First-principles data

TaMnCoGa [No. 216]
functional: r2SCAN
shear modulus μ: 132 GPa
Young's modulus (Y): 334 GPa
Poisson's ratio: 0.26
calculated density: 11.8 g/cm3
hydrostatic bulk modulus: 233 GPa
universal elastic anisotropy index: 0.05

RbKPb2F6 [Amm2]
functional: HSE06
calculated smallest valence-to-conduction band separation at the same k-point: 4.76 eV
calculated energy gap including spin-orbit interaction: 4.35 eV
calculated direct band gap with SOC: 4.40 eV

PtSi₄P₄ [No. 1]
functional: r2SCAN
energy above the convex hull: 79 meV per atom
cohesion energy: 4.50 eV atom⁻¹
calculated density: 4.44 g/cm3
ΔHf (incl. SOC): -0.291 eV atom⁻¹

Sc2MnFe2 [Pmmn]
functional: r2SCAN
cell volume per atom: 17 Å3/atom

Mg₃Ag₄Ge [No. 139]
functional: r2SCAN
formation energy: -0.1 eV atom⁻¹

Cs₅AgBi₂ [No. 166]
functional: HSE06
calculated smallest valence-to-conduction band separation at the same k-point: 1.49 eV
calculated energy gap including spin-orbit interaction: 0.78 eV
calculated direct band gap with SOC: 1.11 eV

Hg₂SbBr [No. 51]
functional: r²SCAN+rVV10
energy above the convex hull: 35 meV per atom
cohesion energy: 1.66 eV atom⁻¹
calculated density: 7.79 g/cm3
ΔHf (incl. SOC): -0.230 eV atom⁻¹

Fr2ZrTe3 [Cmcm]
functional: r²SCAN+rVV10
NN Zr–Te separation: 2.71 Å
NN Fr–Te separation: 3.86 Å